First-principles data

Formula & Space group & System & Method & Remark & Result \\
\hline
θ-Al2O3 & C2/m, monoclinic & complex formed by substitutional N on the O site and substitutional Si on the Al site, charge +1, spin 1/2, on the Al site with 4 O at a mean 1.77 Å and the O site with 3 Al at a mean 1.79 Å, about C1 symmetry, nucleus: O with 3 Al at 1.77 to 1.88 Å, 2.58 Å from the atom with the most spin & r2SCAN on HSE06 geometries & in a test radical the isotropic part was over 25% off the all-electron value & isotropic ¹⁷O hyperfine coupling a -25.4 MHz; axial ¹⁷O hyperfine coupling b (A∥ = a + 2b) -13.1 MHz \\
amorphous In-Ga oxide (In:Ga = 1:2) & - & O vacancy holding one H (charge 0; as H on metal; the missing O was bonded to 4 In; nearest metals In at 2.0 Å, In at 2.3 Å, In at 2.4 Å, Ga at 3.4 Å and Ga at 3.6 Å) & HSE06 & not checked against measurements; a learned potential made the glass; it may ionize in a larger cell & energy relative to the mean of the two neighbouring charge states (positive if this form is never stable) 1.44 eV \\